First-principles data

Q: What does PBEsol ΔSCF on HSE06 geometries give for an N atom (bonded to 1 H at 1.01 Å and 2 Si at 1.69 to 1.71 Å; 0.3 Å into the amorphous SiO2 from the interface) in a stack of SiO2/Si(110) system with nitrogen incorporation (remark: atoms' shifts narrowly missed their lab check; one small model of the interface)?
A: The XPS binding energy of N 1s from the silicon valence-band edge, calibrated to a single measured peak is 397.32 eV.

Task: estimate the r2SCAN on r2SCAN+rVV10 geometries result for a surface Al atom (bonded to 4 O, and to O of the adsorbate; 2.4 Å below the adsorbate-free surface's top heavy atom) beside intact adsorbed H2O on bare a-Al2O3 (areal coverage of 0.90 per square nanometer) (remark: one small patch, and a learned potential made the glass; at best metastable, as a reacted form is lower).
Answer: ground-state q_Bader(Al) 2.51 e and Bader charge on core-ionised Al, counting the hole's positive charge 2.96 e

Q: What does r2SCAN+rVV10 give for the reaction HfCp(NMe2)3 → C11H22HfN3* + H* (by C-H scission; HfCp(NMe2)3 = (cyclopentadienyl)tris(dimethylamido)hafnium) at a full inhibitor layer of methanesulfonic acid (bound by MeSO3H → CH3SO3* + ½ H2; 6.1 per nm²) on W (110), bare (lateral cell area: 1.48 nm²) (remark: an inhibitor lifts off the surface, over an unknown barrier; an unconfirmed saddle; includes a rearrangement of the surface; the inhibitors move aside, over an unknown barrier)?
A: The Bader partial charge on the reacting C atom in the transition-state structure is 0.60 e and the Bader partial charge on the reacting H atom in the transition-state structure is -0.27 e.

Task: estimate the r2SCAN+rVV10 result for a stack of α-In2Se3-type Ga2Se3 (fourfold side down), α-In2Se3-type Ga2Se3 (fourfold side up) and α-In2Se3-type Ga2Se3 (fourfold side down) (bottom to top) in AbBcA BaCcB CaAbC stacking (anion positions in capital letters, lowest atomic plane first) (remark: not checked against measurements).
Answer: computed band-gap energy 1.2 eV

Task: estimate the scalar-relativistic LDA result for an isolated system of one neutral nitrogen atom and one neutral manganese atom (unrestricted formalism, lowest electronic state obtained) (remark: unlike r2SCAN's).
Answer: number of unpaired electrons (n_α − n_β) at r = 0.15 Å 0.00, number of unpaired electrons (n_α − n_β) at r = 0.5 Å 0.00, number of unpaired electrons (n_α − n_β) at r = 0.6 Å 0.00, number of unpaired electrons (n_α − n_β) at r = 0.7 Å 0.00 and number of unpaired electrons (n_α − n_β) at r = 1.4 Å 2

Task: estimate the ωB97M-V without VV10//ωB97X-D3(BJ) result for gaseous AsO2H (name: hydridodioxoarsenic).
Answer: dipole moment μ 3.20 D

Q: What does transition-state theory on r2SCAN+rVV10 give for the reaction H2 → H* + H* (opening one of the surface's Si-Si bonds) on H/Si(100)-(2×1) at one H per dimer atom (1.18 nm² surface unit cell, gas-phase pressure of 10 Pa) (remark: this method missed its lab check on barriers)?
A: The log₁₀ of the net reaction rate per surface site (s⁻¹) at 150 °C, side reactions ignored is -26.9, the log₁₀ of the net reaction rate per surface site (s⁻¹) at 250 °C, side reactions ignored is -21.1, the log₁₀ of the net reaction rate per surface site (s⁻¹) at 350 °C, side reactions ignored is -17.2 and the log₁₀ of the net reaction rate per surface site (s⁻¹) at 450 °C, side reactions ignored is -14.4.

Q: What does r2SCAN give for an O atom (bonded to 3 In and 1 Zn; 3.92 Å from the defect) at interstitial H (charge +1; as a hydroxyl; nearest metals Zn at 2.4 Å, In at 2.5 Å, In at 2.8 Å, In at 3.0 Å and In at 3.1 Å) in amorphous In-Ga-Zn oxide (In:Ga:Zn = 5:1:3) (remark: not checked against measurements; a learned potential made the glass; without the cell's charged background, about 0.2 eV higher per unit of positive charge; with the core hole its sign may differ)?
A: The O 1s binding energy shift in the initial-state approximation, relative to the O mean in the pristine film is -0.15 eV and the initial-state O 1s core-level shift (CLS) from the same atom's binding energy in the pristine structure is 0.22 eV.

Task: estimate the r2SCAN result for an O atom (bonded to 1 In and 2 Zn at 1.94 to 2.04 Å) in a-In–Ga–Zn–O with cation ratio In:Ga:Zn = 1:1:2 (no defects, quench #1) (remark: such values missed their lab check; a learned potential made the glass; the sign means little, as η is near 1).
Answer: ¹⁷O quadrupole coupling C_Q (eQV_zz/h) -4.92 MHz and asymmetry parameter of the nuclear quadrupole interaction 0.91

Task: estimate the r2SCAN+rVV10//rev-vdW-DF2 result for the reaction Rh(acac)3(g) + 3/2 CH3CH2OH(g) → Rh(s) + 3 Hacac(g) + 3/2 CH3CHO(g) (Hacac: acetylacetone (enol), acac: acetylacetonate) (remark: this method missed its lab check, putting depositions too far uphill).
Answer: reaction energy from total electronic energies 0.97 eV, ΔG_rxn (200 °C, each gas at 1 bar) -1.11 eV, ΔG_rxn (300 °C, each gas at 1 bar) -1.48 eV and ΔG_rxn (400 °C, each gas at 1 bar) -1.85 eV

Q: What does r2SCAN+rVV10 give for Y-doped ferroelectric HfO2 (Pca21, 6.25% cation substitution, 1.56% of O sites vacant for charge compensation) with dopants filling adjacent (001) cation planes one after another (fully relaxed Hf30Y2O63 supercell) (remark: not checked against measurements)?
A: The bulk modulus (Voigt–Reuss–Hill average) is 221 GPa and the polycrystalline shear modulus in the Hill approximation is 112 GPa.

Task: estimate the rev-vdW-DF2 on r2SCAN+rVV10 geometries result for one Ca atom on free-standing monolayer 1H-WS2 with a vacancy of one W and three of its S neighbours (cut from the upper face) (remark: the same calculation in r2SCAN+rVV10 missed its lab check).
Answer: adsorption energy at the most stable site, relative to the isolated atom (positive = bound) 3.84 eV, saddle-point energy for passing through, measured from the free-atom limit -2.65 eV, energy relative to an adatom on the pristine sheet at its deepest site -2.97 eV and ΔE_TS for passing through the sheet (ref. adatom on pristine sheet) -1.79 eV

Task: estimate the rev-vdW-DF2//r2SCAN+rVV10 result for the reaction benzotriazole → C6H4N3* + H* (by N-H scission) on Ru (0001), bare (lateral cell area: 1.01 nm²) (remark: not checked against measurements).
Answer: ΔE, separated reactants → adsorbed products, annealed surface -3.25 eV

Q: What does DD-r2SCAN give for Pt on Ga's site in CuAu-I ordered InGaAs2 (P-4m2) (net spin 0 μB at charge +1 and 1 μB at charge 0) (remark: the spin is unsure; from an extrapolated curve; such barriers missed their lab check, and real ones can be far lower)?
A: The ΔE_b for electron capture, q = +1 (classical, from potential energy curves along the configuration coordinate) is 0.40 eV.

Task: estimate the r2SCAN result for an O atom (bonded to 1 In and 2 Ga; 3.13 Å from the defect) at interstitial H (charge +1; as a hydroxyl; nearest metals Ga at 2.3 Å, Ga at 2.4 Å, Ga at 2.5 Å, In at 3.1 Å and In at 3.2 Å) in amorphous In-Ga-O with In:Ga = 1:5 (remark: such values missed their lab check; a learned potential made the glass).
Answer: ¹⁷O quadrupole coupling C_Q (eQV_zz/h) 5.79 MHz and asymmetry parameter of the nuclear quadrupole interaction 0.50

Q: What does ωB97X-D3(BJ) give for gaseous InMe(NMe2)⁺ (singlet, cation of: (dimethylamido)(methyl)indium)?
A: The distance between the central In atom and a coordinating C atom is 2.073 Å, the d(In–N) is 1.930 Å and the C–In–N angle is 180 °.